Computed values

According to DFT (r2SCAN), BePt12Sc4 (space group Im-3m) has a G-modulus of 74 GPa and an elastic modulus (E) of 199 GPa. At the DFT (r2SCAN) level, ordered SiSe0.5S1.5 (space group P21/c) shows a G-modulus of 9 GPa and an elastic modulus (E) of 21 GPa. At the DFT (r2SCAN) level, Hf3SiN (space group Cmcm) shows a G-modulus of 111 GPa and an elastic modulus (E) of 277 GPa. At the r2SCAN+U level, VHgNaO4 (space group Imma) shows a G-modulus of 31 GPa and an elastic modulus (E) of 80 GPa. According to r2SCAN+rVV10, MgGe2Te2 (space group P-3m1) has a G-modulus of 21 GPa and an elastic modulus (E) of 55 GPa. At the r2SCAN+rVV10 level, barium telluride (space group P63/mmc) shows a G-modulus of 17 GPa and an elastic modulus (E) of 43 GPa. At the DFT (r2SCAN) level, LaBiO4 (space group P21/c) shows a G-modulus of 55 GPa and an elastic modulus (E) of 143 GPa. At the r2SCAN+rVV10 level, TiH6C2P2O6 (space group P63) shows a G-modulus of 11 GPa and an elastic modulus (E) of 25 GPa.